Computed values

Mo(110), with half a layer of O in threefold hollows (2×1), surface Mo atom (bonded to O and 10 Mo, and to N of the adsorbate; 0.9 Å below the adsorbate-free surface's top heavy atom) beside the adsorbed product of the step SiH3(NiPr2) → SiH3* + NiPr2*, coverage 0.89 per nm² by PBEsol ΔSCF on r2SCAN+rVV10 geometries (remark: its lab check passed, but had no case like this; the product may have lower forms) -> EB(Mo 3d5/2) (EF = 0, calibrated to one experimental line) 228.17 eV, Mo 3d5/2 binding energy shift relative to the substrate peak 0.27 eV